Calculated properties

1. V_O near the interfaces of SiO2 on the two polar faces of 4H-SiC, d = 3.1 Å into a-SiO2 from interface 1, 4H-SiC(0001) Si face / a-SiO2, 2 Si nearest neighbors: HISS (remark: one site in one model; the same calculation in HSE06 missed its lab check) thermodynamic transition level ε(+2/0) relative to the 4H-SiC valence band maximum 1.00 eV